GGA-PBE predicts that NbMnRu2 (Fm-3m) has a crystal density of 9.78 g/cm³, an energy relative to competing phases of -30 meV per atom, an atomization energy per atom of 6.25 eV/atom and a N(EF) of 0.76 per eV per atom. r2SCAN+U gives Sr2CrOsO6 (R-3) a crystal density of 7.16 g/cm³. r2SCAN+rVV10 predicts that ordered PtBr0.5Cl1.5 (P21) has a crystal density of 6.72 g/cm³ and an atomization energy per atom of 3.42 eV/atom. r²SCAN gives TiAs2O7 (C2/c) a crystal density of 4.07 g/cm³, an energy relative to competing phases of -47 meV per atom and an atomization energy per atom of 4.92 eV/atom. r2SCAN+D4 predicts that AlH2Cl (C2/m) has a crystal density of 1.28 g/cm³ and an energy relative to competing phases of 170 meV per atom. r²SCAN gives CeAl2C2 (P-3m1) a crystal density of 5.42 g/cm³, an energy relative to competing phases of -20 meV per atom, an atomization energy per atom of 5.67 eV/atom and a N(EF) of 0.43 per eV per atom. r2SCAN+rVV10 gives ordered TiSe0.5S1.5 (P3m1) a crystal density of 3.75 g/cm³, an energy relative to competing phases of 1 meV per atom, an atomization energy per atom of 5.09 eV/atom and a N(EF) of 0.12 per eV per atom. r²SCAN gives La3LuGe3 (R3c) a crystal density of 6.91 g/cm³, an energy relative to competing phases of 33 meV per atom, an atomization energy per atom of 4.89 eV/atom and a N(EF) of 0.03 per eV per atom. r2SCAN+rVV10 gives Ga3PSe3 (Pc) a crystal density of 4.90 g/cm³, an energy relative to competing phases of 4 meV per atom and an atomization energy per atom of 3.60 eV/atom. r2SCAN+U+rVV10 predicts that W2HI2Br3 (C2/m) has a crystal density of 5.74 g/cm³ and an energy relative to competing phases of 83 meV per atom. r2SCAN+rVV10 gives CsSnCl3 (R3m) a crystal density of 3.50 g/cm³, an energy relative to competing phases of 27 meV per atom and an atomization energy per atom of 3.33 eV/atom. In experiments on CsSnCl3 (monoclinic, P21/c), the density is 3.46 g/cm³ (single crystal, X-ray density). r2SCAN+rVV10 gives Cu3PSeS3 (Pmn21) a crystal density of 4.67 g/cm³, an energy relative to competing phases of 13 meV per atom and an atomization energy per atom of 3.80 eV/atom.